Simulation summary

With SevenNet-l3i5 (machine-learned potential), we obtain for B(C) in cubic TiC (substituted fraction x = 1/16) a substitution energy of 0.8 eV.

With SevenNet-l3i5+D3(BJ) (machine-learned potential), we obtain for V(Be)^{0} (6-fold site) in Be3CS in P3m1, no. 156 ((0001) biaxial strain ε = -1.2% (indexed on the ordered crystal's axes), 35 atoms per cell, elemental reference states) an energy of formation of 1.1 eV.

Calculations on the (010) surface of Mg5ZnO6 in Cmmm (6.3 Å film) with SevenNet-0 (machine-learned potential) yield a surface formation energy of 0.9 J/m2.

Calculations on As(O) in Sc2O3 in R-3c, no. 167 (substituted fraction x = 1/24) with SevenNet-0 (machine-learned potential) yield a substitution energy of 8.2 eV.

Calculations on V(N)^{0} (next to 3 Si) in HfSi5N8 in I-4, no. 82 (28 atoms per supercell, pure elements as reference) with DFT-PBE (remark: doubtful: it includes the strain energy of another functional's geometry) yield an energy of formation of 4.6 eV.

With DFT-PBEsol, we obtain for Tl3SiF7 in P4/mbm, no. 127 an electron band mass of 0.46 m_0.

Calculations on Hf substituting for Mo (site 2 of 3) in Ti3Mo3C4Si2 in P3m1 (16.7% Hf) with MS2 yield a DOS near EF (about ±0.4 eV) of 0.432 states/eV per atom.

With DFT-PBE, we obtain for the ordered Ga0.5Al0.5N (100) surface in Pmn2_1, no. 31 (slab thickness = 9.5 Å) an electron affinity of 3.5 eV.

With DFT-PBE, we obtain for V(Mo)^{0} in MoB4 in Immm, no. 71 (25-atom simulation cell) (remark: doubtful: the average over energy may be far from the value at the Fermi level itself, and can even change the other way) a DOS near EF (about ±0.4 eV) of 0.202 states/eV per atom.

With DFT-PBEsol, we obtain for the (11-20) surface of Si3C in P3m1 (8.4 Å film) a surface formation energy of 0.7 J/m2.

With DFT-PBEsol, we obtain for ordered Sn0.25Si0.5Ge0.25O2 in Pmmm, no. 47 a density of 5.533 g/cm³, a mean nearest-neighbour distance of 1.840 Å, a unit cell dimension a of 2.867 Å, a b of 6.264 Å, a cell parameter along the c axis of 6.274 Å and an average distance d_avg from Si to the 6 nearest atoms of 1.857 Å.

Calculations on the (010) surface of RuTeSe in Pmn21 (6.2 Å film) with DFT-PBEsol yield a mean nearest-neighbour distance of 2.431 Å, a geometric slab thickness excluding atomic radii of 4.820 Å and a separation of the closest pair of atoms of 2.342 Å.

With DFT-PBEsol, we obtain for Si3GeN4O2 in P1 (remark: doubtful: it includes the strain energy of another functional's geometry) a Si2N2O–Ge2N2O mixing energy (Cmc21 endmembers as reference) of 2.434 meV per atom.

With DFT (LDA), we obtain for the (11-20) surface of Co2NiSi6 in P-3m1 (3.8 Å film) (remark: doubtful: it includes the strain energy of another functional's geometry) a surface formation energy of 2.0 J/m2.

Calculations on PtHg2GaPb2 in R-3m with DFT-PBE yield a unit cell dimension a of 4.727 Å and a cell parameter along the c axis of 24.52 Å.

With DFT-PBE, we obtain for Cr(Ca)^{0} in zircon-type CaCrO4 (36-atom simulation cell) a calculated widest band gap in the vicinity of the Fermi level of 1.416 eV and a calculated highest occupied to lowest unoccupied eigenvalue gap of 0.397 eV.